First-principles data

r²SCAN run on wolframite-type scandium orthotantalate in P2/c, Al-for-Ta substitution, 1 out of 4 finished: substitutional energy = 5.61 eV
MS0 run on In₂LaPd₈ in P1̄, Au-for-Pd substitution (site 4 of 4), 1 out of 24 (remark: doubtful: it includes the strain energy of another functional's geometry) finished: substitutional energy = 0.02 eV
optB86b-vdW run on Al₃Cu₂Rh in P4/mmm, Si-for-Al substitution (next to 6 Al, 4 Cu and 4 Rh), 1 out of 12 (remark: doubtful: it includes the strain energy of another functional's geometry) finished: substitutional energy = 0.98 eV
GGA-PBEsol run on Cd₃HgMg₂S₆ in Cm, As-for-S substitution (next to 3 Cd and 1 Mg), 1 out of 18 finished: substitutional energy = 2.63 eV
HSE run on Ge₂Ir₂Th in Cmme, In-for-Ge substitution (5-fold site), 1 out of 12 finished: substitutional energy = 1.62 eV
r²SCAN run on Au₂CNV₄ in P3̄m1, Si-for-C substitution, 1 out of 4 finished: substitutional energy = 4.11 eV
r²SCAN run on CaPb₄S₅ in I4/m, Sb-for-Pb substitution, 1 out of 12 finished: substitutional energy = 2.03 eV
PET-MAD-S 1.6 (machine-learned potential) run on pyrite-type iridium(IV) oxide, Zn-for-Ir substitution, 1 out of 16 finished: substitutional energy = -0.36 eV
SCAN+rVV10 run on C₂Ge₃Si₃Sn₂ in C2, In-for-Sn substitution, 1 out of 6 (remark: doubtful: it includes the strain energy of another functional's geometry) finished: substitutional energy = 0.25 eV
PET-OMat-S+D3(BJ) (machine-learned potential) run on Ga₈S₄Se₃Te in Pm, Br-for-S substitution (site 1 of 4), 1 out of 8 finished: substitutional energy = 0.61 eV
GGA-PBEsol run on Pd₂RuTa in P4/mmm, Nb-for-Ta substitution, 1 out of 8 finished: substitutional energy = 0.25 eV
PET-OMAD-S (machine-learned potential) run on Zr5Te4 in I4/m, V substituting for Zr (12-fold site), 1 in 15 finished: substitutional energy = 1.27 eV
GGA-PBEsol run on cubic Laves phase NdPt₂, Gd-for-Nd substitution, 1 out of 8 finished: substitutional energy = -0.23 eV
r²SCAN run on NTi₂Zn in P6₃/mmc, Pd-for-Zn substitution, 1 out of 8 finished: substitutional energy = -0.31 eV
GGA-PBEsol run on V2MoB6 in P6/mmm, Ti substituting for V, 1 in 6 finished: substitutional energy = -1.12 eV
GGA-PBEsol run on dolerophanite (Cu₂O₅S), N-for-O substitution (site 3 of 4), 1 out of 20 (remark: doubtful) finished: substitutional energy = 4.17 eV
SG4 run on As₅Ca₈Se in I4̄, Si-for-As substitution (site 1 of 2), 1 out of 10 finished: substitutional energy = 2.21 eV
HSE run on Fe₂O₉ScSr₃ in P3̄m1, La-for-Sr substitution (site 2 of 2), 1 out of 9 (remark: doubtful: it includes the strain energy of another functional's geometry) finished: substitutional energy = -3.69 eV
AM05 run on Cd₄Mg₂Se₅Te in P3m1, Zn-for-Mg substitution (next to 3 Se and 1 Te), 1 out of 8 (remark: doubtful: it includes the strain energy of another functional's geometry) finished: substitutional energy = 1.19 eV
SevenNet-0 (machine-learned potential) run on MgO (magnesium monoxide) in Fm3̄m, Rh-for-Mg substitution, 1 out of 27 (remark: doubtful) finished: substitutional energy = 5.13 eV
HSE run on In (indium metal) in I4/mmm, vanadium substitutional, 1 out of 32 (remark: doubtful: it includes the strain energy of another functional's geometry) finished: substitutional energy = 0.51 eV
GGA-PBEsol run on Pt5ZnAs in P4/mmm, P substituting for As, 1 in 4 finished: substitutional energy = -0.80 eV
GGA-PBEsol run on MnNi₂Zn in Fm3̄m, Au-for-Ni substitution, 1 out of 16 finished: substitutional energy = 0.58 eV
r²SCAN run on OsGa2 in Fddd, Cd substituting for Ga, 1 in 24 finished: substitutional energy = 2.07 eV